{"compound": "zinc-blende gallium antimonide", "method": "r²SCAN", "zone-centre transverse optical phonon frequency [cm⁻¹]": 223, "experimental value": "zone-centre TO phonon = 230 cm⁻¹ (zincblende)"}
{"compound": "B1 sodium fluoride", "method": "vdW-DF-cx", "zone-centre transverse optical phonon frequency [cm⁻¹]": 238, "experimental value": "zone-centre TO phonon = 239 cm⁻¹ (table mostly at 300 K)"}